Within r2SCAN + Landauer transport, P at the Σ13(431)[-111] symmetric tilt GB in bcc Mo (substitutional at Mo site, 3.95 solute atoms/nm²) (remark: this method missed its lab check on pure metals' clean boundaries; the solute changed the boundary's structure; may not be converged) is found to have a ΔRA relative to the clean boundary of 0.151 fΩ m², a specific resistance of 0.961 fΩ m², a mean electron reflectivity of 53.2 % and a Landauer conductance per unit cross-sectional area of 0.5534 ×10¹⁵ S/m². Within PBEsol + Landauer transport, Mg-doped Σ5 (210)[001] symmetric tilt grain boundary in fcc Cu (substitutional at Cu site, 1.17 solute atoms/nm²) (remark: the same calculation in r2SCAN missed its lab check on pure metals' clean boundaries; may not be converged) is found to have a ΔRA relative to the clean boundary of 0.011 fΩ m², a specific resistance of 0.150 fΩ m², a mean electron reflectivity of 14.8 % and a Landauer conductance per unit cross-sectional area of 0.9875 ×10¹⁵ S/m². Within LAK + Landauer transport, the Cu-doped (21-31) twin boundary in hcp Ru (substitutional at Ru site, 1.07 solute atoms/nm²) (remark: the same calculation in r2SCAN missed its lab check on pure metals' clean boundaries; may not be converged) is found to have a ΔRA relative to the clean boundary of 0.037 fΩ m², a specific resistance of 0.816 fΩ m², a mean electron reflectivity of 55.4 % and a Landauer conductance per unit cross-sectional area of 0.6786 ×10¹⁵ S/m².